DFT results

PBEsol predicts that TiSnBa₂O₆ in P4mm, No. 99 (initial space group P4mm) has a formation energy per atom of -2.75 eV/atom.
PBEsol predicts that CdAgHf₂ in P4mm, No. 99 has a second-order elastic constant C13 of 103.7 GPa, a second-order elastic constant C33 of 140.9 GPa, a second-order elastic constant C44 of 83.28 GPa, a Poisson's ratio (Voigt–Reuss–Hill average) of 0.308, a polycrystalline longitudinal elastic wave velocity vl of 3.929 km s⁻¹ and a transverse elastic wave velocity in the polycrystal of 2.071 km s⁻¹.
PET-OMat-S (machine-learned potential) predicts that Co2PCl in P-4m2 (remark: without LO-TO splitting) has an ω_max(Γ) of 382 1/cm.
HSE06+D3(BJ) gives magnesium plumbide (Mg₂Pb) in Fm-3m, No. 225 (under 1.5 GPa pressure) a computed smallest direct gap of 0.896 eV.
LDA predicts that α-lead tin fluoride has a mean atomic volume of 14.9 Å^3/atom.
PET-MAD-S 1.6 (machine-learned potential) predicts that Zn₃Mg₂STe₄ in Cm, No. 8 has a frequency of the lowest Γ-point optical mode (negative values denote imaginary frequencies) of 42.53 1/cm.
GLLB-SC predicts that an atomically thin sheet of ZrSSe (strained -0.8% along both in-plane axes) has an electron band mass of 0.42 m0.
PBE gives MgZnSn2O6 in Cm (remark: doubtful: it includes the strain energy of another functional's geometry) a formation energy per atom of -1.74 eV/atom.
PBE predicts that NaLaAg2Zn2 in Cm (-0.8% uniaxial strain along [010]) has a mean atomic volume of 22.5 Å^3/atom.
PBEsol predicts that ZrHf₃Se₈ in Amm2, No. 38 has a longest Se–neighbour distance in the first coordination sphere of 3.333 Å.
PBEsol predicts that dhcp Co in P63/mmc (remark: without LO-TO splitting) has an ω_max(Γ) of 255 1/cm.
PBE gives NiPtCoFe₃ in P3m1, No. 156 (remark: doubtful: it includes the strain energy of another functional's geometry) a formation energy per atom of -0.01 eV/atom.
PBE predicts that cubic spinel cadmium chromite has a largest local magnetic moment (spin contribution) of 2.885 μ_B.
PET-OMat-S (machine-learned potential) gives HfNb2CrC4 in R3m a bulk modulus B0 of 248 GPa.
r2SCAN+rVV10 predicts that Al₂GaN₃ in P6₃mc, No. 186 (remark: doubtful: it includes the strain energy of another functional's geometry) has a configurational energy relative to the ordered P3m1 structure containing 17% unlike pairs of 0.806 meV per atom.
PBEsol predicts that SiSn in P6₃mc, No. 186 has a bulk modulus B0 of 62 GPa.
PBEsol gives bismuth niobate (BiNbO₄) in Cmmm, No. 65 a formation energy per atom of -2.07 eV/atom.
BLYP predicts that rocksalt titanium nitride in Fm-3m, No. 225 has a near-Fermi-level density of states (DOS, window half-width ≈ 0.2 eV) of 0.461 states/eV per atom and an average band velocity magnitude at EF of 6.525 10⁵ m/s.
MACE-MPA-0 (machine-learned potential) gives CoVGe in P6₃/mmc, No. 194 an isotropic shear modulus μ (Hill approximation) of 55.24 GPa, an isotropic Young's modulus in the Voigt–Reuss–Hill (VRH) scheme of 150.8 GPa, a second-order elastic constant C11 of 331.6 GPa, a second-order elastic constant C12 of 210.9 GPa, a second-order elastic constant C13 of 112.3 GPa and a second-order elastic constant C33 of 219.5 GPa.
MACE-MPA-0 (machine-learned potential) gives NbCrCN in P3m1 a frequency of the lowest Γ-point optical mode (negative values denote imaginary frequencies) of 116.9 1/cm.
LDA predicts that Cr₂NbSi₆ in C222, No. 21 (ε_biax = -2% in the (001) plane) has a near-Fermi-level density of states (DOS, window half-width ≈ 0.2 eV) of 0.473 states/eV per atom.
PBE predicts that MoReP2Cl2 in Cm (-3% biaxial strain in the (100) plane) has a near-Fermi-level density of states (DOS, window half-width ≈ 0.2 eV) of 0.485 states/eV per atom.
PBEsol predicts that Ti₂HfSr₃O₉ in P4/mmm, No. 123 has a frequency of the lowest Γ-point optical mode (negative values denote imaginary frequencies) of -171.8 1/cm.
revPBE predicts that lithium indium telluride (LiInTe₂) in P-4m2, No. 115 has a bulk modulus B0 of 23 GPa.